DFT results

crystal, space group, system, theory, remark, result
amorphous HfO2 on monolayer MoS2, -, O atom (bonded to 1 O at 1.46 Å and 3 Hf at 2.21 to 2.38 Å; 1.5 Å from the defect's centre; 2.7 Å into the amorphous HfO2 from the interface) at an O dangling bond (backed by two Hf) (charge +1; 1.8 Å into the amorphous HfO2 from the interface) in a stack, PBEsol ΔSCF on HSE06+D3(BJ) geometries, atoms' shifts narrowly missed their lab check; one small model of the interface, "ΔBE (O 1s, same atom, with defect minus without) 2.37 eV; initial-state term of ΔE_B(O 1s) relative to the same atom in the defect-free model 2.52 eV; final-state contribution to the O 1s core-level shift relative to the same atom without the defect -0.15 eV"
HfCp2Cl2 adsorbed on bare β-Mo2N(001), -, "not dissociated, surface concentration 0.69E14 cm-2", vdW-DF2, "the same calculation in r2SCAN+rVV10 missed its lab check; the surface is metastable, as it has a lower form; at best metastable, as a reacted form is lower in r2SCAN+rVV10", adsorption energy (negative if bound) -0.92 eV
isolated neutral Mg–Mg atom pair, -, "zero of energy at infinitely separated atoms, lowest electronic state obtained", scalar-relativistic LDA, not checked against measurements, E_int at R = 2.4 Å 0.753 eV; E_int at R = 2.6 Å 0.275 eV; E_int at R = 2.8 Å 0.008 eV; E_int at R = 3 Å -0.130 eV; E_int at R = 3.25 Å -0.197 eV
two-atom system of uncharged Ba and Os in free space, -, most stable electronic state found within the spin-unrestricted approach, scalar-relativistic MP2, unlike r2SCAN's, net number of unpaired electrons at 0.8 Å 2; net number of unpaired electrons at 2 Å 0.00
clean Cu(111), -, "I atom (bonded to C, and to 2 Cu of the surface) of intact adsorbed CH3I, surface concentration Γ = 1.14 nm⁻²", RPBE ΔSCF on r2SCAN+rVV10 geometries, "its lab check passed, but had no case like this", "I 3d5/2 binding energy (referenced to the Fermi level, calibrated to one measured line) 620.54 eV"
the reaction (EtCp)* → cyclo[C(CHCH3)CHCHCHCH]* + H* on Ni(111), -, -, harmonic transition-state theory on RPBE//rev-vdW-DF2, -, "log₁₀ of the forward rate constant k_f (s⁻¹) at 200 °C 7.2; log₁₀ of the forward rate constant k_f (s⁻¹) at 300 °C 8.1; log₁₀ of the forward rate constant k_f (s⁻¹) at 400 °C 8.8; log10 of the reverse rate constant in s⁻¹ at 300 °C, per site at unit coverages 7.9"
orthorhombic BaSn, "Cmcm, orthorhombic", "at the r2SCAN equilibrium geometry, lattice constants ordered c < a < b", PBEsol + Boltzmann transport with a constant relaxation time, the same calculation in r2SCAN missed its lab check on Hall coefficients for a constant mean free path; the mean Hall coefficient's sign depends on the scattering that is assumed; so anisotropic that a polycrystal's value can lie far from the mean, "ordinary R_H at 295 K (H ∥ a, low-field limit, negative if electron-like) 2.22 ×10⁻¹⁰ m³/C; ordinary R_H at 295 K (H ∥ b, low-field limit, negative if electron-like) 26.3 ×10⁻¹⁰ m³/C; low-field ordinary Hall coefficient R_H at 295 K for B ∥ c -12.3 ×10⁻¹⁰ m³/C; ordinary Hall effect (OHE) coefficient averaged over orientations at 295 K (weak field, negative for electrons) 5.42 ×10⁻¹⁰ m³/C"
an extra Ru atom in amorphous Si2N2O, -, "charge +2, mean over cells' lowest sites", r2SCAN meta-GGA, a learned potential made the glass; the guest binds to a flaw of the glass in some cells, Bader charge of Ru 0.87 e; net spin magnetization 0.7 μB
Ga-substituted m-phase Hf₀.₅Zr₀.₅O₂ (P21/c) with a Ga cation fraction of 6.25% and a compensating O-vacancy fraction of 1.56%, -, "film constrained in plane to the (111) net of the polar phase, biaxially strained by +2%, own lowest-energy orientation, alloy modeled by one Hf₁₅Zr₁₅Ga₂O₆₃ SQS", r2SCAN+rVV10, not checked against measurements, energy relative to the polar orthorhombic Pca2_1 film 1.6 meV per formula unit
monoclinic zirconium dioxide, "P2₁/c, monoclinic", "oxygen divacancy (V_O–V_O), charge -1, spin 1/2, on the O site with 4 Zr at a mean 2.21 Å and the O site with 4 Zr at a mean 2.21 Å, about Ci symmetry, nucleus: Zr with 6 O at 2.05 to 2.26 Å, 3.46 Å from the atom with the most spin, mean of 2 alike", PBEsol on HSE06 geometries, -, net spin within the atom's Voronoi cell 0.022 electrons
bare Co(0001), -, "surface Co atom (bonded to 9 Co, and to Cl of the adsorbate; level with the adsorbate-free surface's top heavy atom; one of 3 alike) beside reacted MoO2Cl2 (split into ClMoO2 (on Co) and Cl (on Co)), coverage 1.19 per nm²", r2SCAN on r2SCAN+rVV10 geometries, other products may be lower, "Co Bader charge (ground state) 0.14 e; final-state Bader charge of Co, including the core-hole charge 0.01 e; Co atomic spin moment (ground state) 1.85 μB; local spin moment m_s(Co) with the core hole present 0.51 μB"
Ga₂O₃ in the amorphous phase, -, "Ga atom (neighbours O at 1.84, 1.92 and 1.97 Å; H at 1.52 Å; nearest metal Ga at 2.89 Å; 1.52 Å from the defect) at interstitial H (charge -1; as H on metal; nearest metals Ga at 1.5 Å, Ga at 2.3 Å, Ga at 3.0 Å, Ga at 3.4 Å and Ga at 3.5 Å)", HSE06 on r2SCAN geometries, "such values missed their lab check; a learned potential made the glass; usually not the lowest form at this charge; includes a lasting rearrangement of the glass; the sign means little, as η is near 1", ⁷¹Ga quadrupole coupling constant (C_Q) -30.2 MHz; electric-field-gradient (EFG) asymmetry η 0.98
reaction Ti(cyclo[CCHCHCHCH])(CH3)2(Cp)* → Ti(CH3)2(Cp)* + cyclo[CCHCHCHCH]* on N/Ti-terminated TiN(100), -, -, harmonic transition-state theory on RPBE//rev-vdW-DF2, "a lower minimum than the products' lies just after the saddle; only an estimate, as no saddle converged", "log10 of the reverse rate constant in s⁻¹ at 300 °C, per site at unit coverages 9.0"
t-phase Hf₀.₅Zr₀.₅O₂ (space group P42/nmc) with 6.25 cation% Ge, -, "film constrained in plane to the (001) net of the polar phase, biaxially strained by 0%, own lowest-energy orientation, alloy modeled by one Hf₁₅Zr₁₅Ge₂O₆₄ SQS", DFT-LDA, "the same calculation in r2SCAN+rVV10 missed its lab check; the tetragonal cell is distorted, and is tetragonal only on average", energy relative to the polar orthorhombic Pca2_1 film 3.3 meV per formula unit
the gas-phase protolysis NbI5 + HCOOH → Nb(HCOO)I4 + HI, -, -, PW6B95-D3(BJ)//ωB97X-D3(BJ), the same calculation in ωB97M-V missed its lab check on activation energies; the saddle lies below the separated products, H(TS) − H(separated reactants) at 298 K on the singlet (S = 0) surface -5.6 kJ mol⁻¹
"AlMe2Cl adsorbed on AlN(10-10), with one NH2 on each top Al and one H on each top N", -, "not dissociated, surface concentration 1.08E14 cm-2", r2SCAN+rVV10, -, adsorption-induced deformation energy of the surface 0.76 eV; adsorbate deformation energy 0.66 eV; interaction energy between the distorted adsorbate and distorted surface -3.23 eV; adsorption energy contribution from nonlocal vdW correlation -0.38 eV
substitutional F at the Ni site 1.7 Å below the Ni/Si-terminated NiSi(111) surface, -, "unit cell with b < a < c, F leaves the site during geometry optimization", BEEF-vdW on rescaled rev-vdW-DF2 geometries, "the same calculation in rev-vdW-DF2 missed its lab check on pure metals; metastable, as the impurity lies over 1 eV lower away from the site", ΔE_sub for μ(F) = E(HF gas) − ½ E(H₂ gas) and μ(Ni) = E(FM solid Ni) 3.05 eV; ΔE_seg (this site minus the equivalent site at 4.0 Å depth) -0.21 eV
reactant complex of the gas-phase ligand exchange Pt(CH3)3Cp + AlH3 → PtH(CH3)2Cp + AlH2(CH3), -, calculated as a singlet, ωB97X-D3(BJ), -, Pt-C bond length (bond that breaks during the reaction) 2.04 Å; Mayer bond order for the platinum–carbon bond that undergoes cleavage in the reaction 0.97; Al-H bond length (bond that breaks during the reaction) 1.70 Å; Mayer bond order for the aluminum–hydrogen bond that undergoes cleavage in the reaction 0.47; separation of the platinum and hydrogen atoms between which the reaction forms a bond 1.72 Å; Mayer bond order (MBO) of the Pt–H bond created during the reaction 0.44
"β-Si₃N₄(0001) surface bearing 6.0 OH and 6.0 NH per nm², with adsorbed NF₃", -, "not dissociated, surface concentration 0.67E14 cm-2", r2SCAN+rVV10 in VASP, "not checked against measurements; the surface is metastable, as it has a lower form", adsorption energy (negative if bound) -0.31 eV
Ta substituting for Cu at the (101)[010] symmetric tilt grain boundary in θ-CuAl2, -, 1.08 solute atoms per nm², DFT (PBEsol), not checked against measurements; a lower structure of the clean boundary exists, "segregation energy relative to the equivalent site in bulk CuAl₂ (negative if bound), most stable site -0.28 eV"
a shorted capacitor of wurtzite AlN (0001) between Pt(110) electrodes, -, "8 cation planes thick, fcc Pt strained to fit the film, abrupt single-domain model, planes counted from the interface that the polarization points away from", r2SCAN+rVV10, not checked against measurements; an electrode reconstructed, layer-resolved density of states at E_F for cation layer 1 0.0092 per eV per cation; layer-resolved density of states at E_F for cation layer 2 0.0013 per eV per cation; layer-resolved density of states at E_F for cation layer 3 0.00015 per eV per cation; layer-resolved density of states at E_F for cation layer 4 1.9e-05 per eV per cation; layer-resolved density of states at E_F for cation layer 5 2.4e-05 per eV per cation; layer-resolved density of states at E_F for cation layer 6 0.00014 per eV per cation
In₂O₃ in the amorphous phase, -, "O atom (bonded to 4 In; 3.50 Å from the defect) at an O vacancy holding one H (charge -1; as H on metal; the missing O was bonded to 3 In; nearest metals In at 1.8 Å, In at 1.9 Å, In at 2.2 Å, In at 3.5 Å and In at 3.5 Å)", r2SCAN meta-GGA, "not checked against measurements; a learned potential made the glass; it may ionize in a larger cell; metals trap two of the electrons, and in HSE06 such forms are almost never as stable as charge +1; without the cell's charged background, about 0.2 eV higher per unit of positive charge; with the core hole its sign may differ", initial-state O 1s core-level shift (CLS) from the mean O binding energy in the defect-free film 0.22 eV; change in the atom's initial-state O 1s binding energy on introducing the defect 0.02 eV
an extra O atom in amorphous Ti35Si22N43, -, "in one cell, at the most stable site, with nearby atoms Ti 1.94, Ti 1.98, Ti 2.05, Ti 2.39 Å away, without zero-point energy", r2SCAN meta-GGA, not checked against measurements; a learned potential made the glass, energy of solution per solute atom at the most favorable site with respect to gas-phase triplet O₂ -3.93 eV
tetragonal ScCu₂, "I4/mmm, tetragonal", -, r2SCAN meta-GGA, not checked against measurements, A_FS (sum of spin-up and spin-down) 21.9 Å⁻²; average Fermi velocity 6.30 ×10⁵ m/s; Fermi-level DOS per atom 0.366 states/(eV atom)
low-density a-InGaZnO₄ (ρ = 4.75 g/cm³), -, "O atom (bonded to 2 In and 1 Zn; 2.99 Å from the defect) at an O vacancy holding one H (charge -1; as H on metal; the missing O was bonded to 2 In and 1 Ga; nearest metals Ga at 1.8 Å, In at 2.2 Å, Zn at 2.7 Å, Ga at 3.0 Å and In at 3.2 Å)", HSE06 on r2SCAN geometries, "such values missed their lab check; a learned potential made the glass; it may ionize in a larger cell; metals trap two of the electrons, and in HSE06 such forms are almost never as stable as charge +1", NQCC C_Q for ¹⁷O 5.69 MHz
"AlMe2Cl adsorbed on GaN(0001), with NH2 on three in four of the top Ga atoms and NH3 on the rest", -, "not dissociated, surface concentration 0.95E14 cm-2", r2SCAN+rVV10, the slab has an unscreened polarization field, "min. d(Al–N), adsorbate Al to surface N 2.03 Å; min. d(H···Cl), H-bond with surface N-H as the donor 2.44 Å; largest Al-Cl bond length change upon adsorption 0.091 Å; largest Al-C bond length change upon adsorption 0.032 Å"
unsupported (112) nanosheet comprising 8 cationic layers of t-HfO₂ (P42/nmc), -, "indexed with a = 3.6 Å, b = 3.6 Å, c = 5.2 Å, clean slab biaxially strained by -1.5%", one-shot HSE06 on r2SCAN+rVV10 orbitals and geometries, this method missed its lab check; it may have no barrier to the lower form; only metastable; the k-mesh can miss a band edge, IE from the bulk valence band edge (two-face mean) 8.04 eV
reaction IrF6(g) + (CH3)2NNH2(g) → Ir(s) + 2 HCN(g) + 6 HF(g), -, -, CCSD(T) with measured sublimation enthalpies, -, reaction enthalpy at 298 K -6.03 eV
two-atom system of uncharged Br and Tl in free space, -, "zero of energy at infinitely separated atoms, lowest electronic state obtained", scalar-relativistic CCSD(T), "not checked against measurements; lacks spin-orbit coupling, which matters here", E_int at R = 1.1 Å 156.5 eV; E_int at R = 1.2 Å 101.1 eV; E_int at R = 1.3 Å 66.07 eV; E_int at R = 1.4 Å 43.20 eV; E_int at R = 1.5 Å 27.95 eV; E_int at R = 1.6 Å 17.61 eV
OH-terminated amorphous Al₂O₃ (7.2 OH nm⁻²), -, "reaction OH* + APTES → C9H22NO3Si* + H2O (APTES = (3-aminopropyl)triethoxysilane), simulation cell cross-section 1.11 nm²", ωB97M-V//r2SCAN+rVV10, r2SCAN+rVV10 missed its lab check on barriers; a lower path may exist; crowded by its periodic images; one patch of a glass that a learned potential made; the slab has a lower form, ΔE‡ (from the adsorbed state) 1.77 eV; saddle-point energy relative to the isolated reactants -0.64 eV
second transition state in the aqueous cleavage of the Si-Si bond of Si(OH)3-SiH3 (a cluster model of silicon) by OH⁻, -, "2 further explicit waters, etchant at 1 mol/L, associative path; at this point: Si-Si breaks", ωB97M-V/SMD//B3LYP-D4, -, Wiberg bond order between the central Si and the leaving Si 0.40; IAO atomic charge at the Si centre 1.78 e; IAO partial charge of the leaving silicon atom -0.17 e
CH3CH2CH2CH3 adsorbed on Si-terminated ZrSi2(021) (axes c < a < b), -, -, optB88-vdW//rev-vdW-DF2, the same calculation in rev-vdW-DF2 missed its lab check on binding energies, Gibbs free energy change on adsorption (harmonic) at 200 °C and 10 Pa 0.65 eV; Gibbs free energy change on adsorption (harmonic) at 300 °C and 10 Pa 0.87 eV; Gibbs free energy change on adsorption (harmonic) at 400 °C and 10 Pa 1.09 eV